Simulation summary

Compound & System & Functional & Remark & Result \\
\hline
amorphous HfO$_2$ with no terminating surface groups & reaction Ru(tmm)(CO)3 → Ru(tmm)(CO)2* + CO (Ru(tmm)(CO)3 = tricarbonyl(trimethylenemethane)ruthenium) at a full inhibitor layer of (dimethylamino)trimethylsilane (bound by SiMe3(NMe2) → SiC3H9* + C2H6N*; 0.8 per nm²), supercell area 1.19 nm², p$_{gas}$ = 10 Pa & transition-state theory on r²SCAN+rVV10 & not checked against measurements; one patch of a glass that a learned potential made; with estimated vibrations & log10 of the desorption rate constant of the gaseous product in s⁻¹ at 250 °C 12.8; log10 of the reaction probability at 250 °C -11.4 \\
a-SiO$_2$ with an OH site density of 4.1 sites/nm² & reaction O-H* + Ru(EtCp)2 → O-Ru(EtCp)* + EtCpH (Ru(EtCp)2 = bis(ethylcyclopentadienyl)ruthenium) at a full inhibitor layer of (diethylamino)trimethylsilane (bound by SiMe3(NEt2) + H* → SiC3H9* + C4H11N; 2.8 per nm²), less one molecule per cell,, supercell area 1.45 nm², p$_{gas}$ = 10 Pa & transition-state theory on HSE06-D3(BJ)//r²SCAN+rVV10 & not checked against measurements; one patch of a glass that a learned potential made; the slab has a lower form; with estimated vibrations & log10 of the desorption rate constant of the gaseous product in s⁻¹ at 250 °C 12.1 \\